Simulation summary

According to r2SCAN, CH3NH3Na2InSi(BF4)2F6 (P1, #1) has a density of 2.35 g/cm³, an energy above competing phases of 48 meV/atom and a cohesive energy of 4.46 eV/atom.
According to r2SCAN, GdMgRuB6 (Pmma) has a volume of 10.0 Å³ per atom.
At the r²SCAN+rVV10 level, a (102) slab of Zn3MgN2I2 (Pbca, #61) shows a surface energy of 0.66 J/m².
At the r2SCAN level, a (001) slab of SrTl4Te3 (I4/mcm, #140) (remark: may be polar) shows a surface energy of 0.43 J/m².